First-principles data

Task: estimate the r²SCAN result for an interstitial O2 molecule in amorphous In-Ga-Zn oxide (In:Ga:Zn = 1:4:1) (at a site beside a void where it rests at charge 0 as a triplet O2 molecule, with O bonded to no metal, and O bonded to no metal, Fermi level at the conduction band minimum, against O2 gas) (remark: a learned potential made the glass; not checked against measurements, and a related check on crystals missed; without dispersion; one site in one model).
Answer: E_form, charge state 0 0.55 eV, E_form, charge state -1 -0.19 eV and E_form, charge state -2 -0.73 eV

Q: What does optB88-vdW//rev-vdW-DF2 give for Co(CH2CHCH2)(CO)2 adsorbed on Co(0001) (remark: the same calculation in rev-vdW-DF2 missed its lab check)?
A: The reaction energy to form it from solid cobalt and gaseous CH4, H2O and H2 is 4.87 eV.

Q: What does DD-PBE0 give for Cl occupying the oxygen site in underdense a-InGaZnO4 (ρ = 4.75 g cm⁻³) (n-type limit (EF at the CBM), chemical potentials set by ½Cl2 and ½O2, original first shell of the O site: Ga at 1.81 Å, In at 2.05 and 2.21 Å) (remark: a learned potential made the glass; not checked against measurements; one site in one model; may include the glass's own relaxation)?
A: The E_form, charge state +1 is 2.23 eV.

Q: What does RPBE//rev-vdW-DF2 give for Al(C2H5)Cp adsorbed on Al/Rh-terminated RhAl(110) (remark: the same calculation in rev-vdW-DF2 missed its lab check)?
A: The formation energy with Al(s), CH4(g) and H2(g) as reference states is 7.01 eV.

Task: estimate the r2SCAN+rVV10//rev-vdW-DF2 result for CH3NC(CH3)(O)NCH3(ads) on Ni(111) (remark: the same calculation in rev-vdW-DF2 missed its lab check).
Answer: formation energy with CH4(g), NH3(g), H2O(g) and H2(g) as reference species 4.62 eV

Task: estimate the optB88-vdW//rev-vdW-DF2 result for BHOC(CH3)(CHC(CH3)(O)) adsorbed on the Rh (211) facet (remark: the same calculation in rev-vdW-DF2 missed its lab check; a bond is so stretched that an adsorbate may be little more than its pieces; some starts fell apart, so it may be short-lived).
Answer: formation energy with BH3(g), H2O(g), CH4(g) and H2(g) as reference species 1.38 eV

Task: estimate the RPBE//rev-vdW-DF2 result for adsorbed CH3CHC on Si-terminated C54-TiSi2(111) (remark: the same calculation in rev-vdW-DF2 missed its lab check).
Answer: formation energy relative to CH4(g) and H2(g) 3.73 eV

Q: What does r²SCAN give for F_i defect in amorphous In-Ga-Zn oxide, cation ratio In:Ga:Zn = 1:1:4 (site where it relaxes to a fluoride ion in charge state -1, d(F–Zn) = 2.06, 2.48 Å, d(F–In) = 2.16 Å, EF = E_CBM, μ_F = ½E(F2)) (remark: a learned potential made the glass; not checked against measurements; one site in one model)?
A: The E_form, charge state -1 is -3.38 eV.